First-principles data

Within r2SCAN+rVV10, an unsupported 6-cation-layer HfO2 (110) slab cleaved from the tetragonal P42/nmc phase (indexed on a 3.6 × 3.6 × 5.2 Å cell, with 2 HF taken up on each face per 26 Å² cell) (remark: not checked against measurements; it may have no barrier to the lower form; only metastable) is found to have an effective coordination number in cation layer 1 (counted from the surface, mean of both faces) of 7.6, an effective coordination number in cation layer 2 (counted from the surface, mean of both faces) of 6.4 and an effective coordination number in cation layer 3 (counted from the surface, mean of both faces) of 6.8. an unsupported 2-cation-layer ZrO2 (110) slab cleaved from the tetragonal P42/nmc phase (indexed on a 3.6 × 3.6 × 5.2 Å cell, in-plane lattice relaxed, with areas as cut, bare, held to its symmetry) was studied in r2SCAN+rVV10 (remark: not checked against measurements; the film left that phase as it relaxed, and what it became depends on the search), where its effective coordination number in cation layer 1 (counted from the surface, mean of both faces) equals 6.9. Within r2SCAN+rVV10, an unsupported 3-cation-layer Hf0.5Zr0.5O2 (100) slab cleaved from the tetragonal P42/nmc phase (indexed on a 3.6 × 3.6 × 5.2 Å cell, Hf and Zr in alternate planes, bare) (remark: not checked against measurements; the film left that phase as it relaxed, and what it became depends on the search) is found to have an effective coordination number in cation layer 1 (counted from the face with the higher vacuum level) of 5.1, an effective coordination number in cation layer 2 (counted from the face with the higher vacuum level) of 5.8 and an effective coordination number in cation layer 3 (counted from the face with the higher vacuum level) of 5.0.